DFT results

PBEsol run on Sn2ZrTiO6 [I4mm, no. 107] (remark: doubtful) finished: average distance from Zr to the nearest atom = 1.897 Å
PET-MAD-S 1.6 (machine-learned potential) run on (110) MgSc3Ru2 surface [P4/mmm, no. 123], d_slab = 4.5 Å finished: surface energy per unit area = 1.58 J/m²
HSE06 run on (11-20) Zr2TaC2N surface [P3m1, no. 156], d_slab = 8.1 Å finished: work function = 3.01 eV
PBEsol run on Sc2Ir2O7 [Fd-3m, no. 227], Cr on the Ir site, substitution level 1/8 (remark: doubtful) finished: ΔE_sub = -3.34 eV
PBEsol run on (10-11) TaW2Mo2 surface [R-3m, no. 166], d_slab = 11.2 Å finished: N(E) within ~0.2 eV of E_F = 0.789 states/eV per atom
TM run on C15 TaV2 [Fd-3m], Sb substituting for Ta, 1 in 8 finished: ΔE_sub = -0.07 eV
PBEsol run on (11-20) MnPdS2 surface [R-3m, no. 166], d_slab = 9.3 Å finished: surface energy per unit area = 0.67 J/m²
r2SCAN+D4+SOC run on BiF3 [Cmcm] finished: calculated VBM–CBM gap = 4.61 eV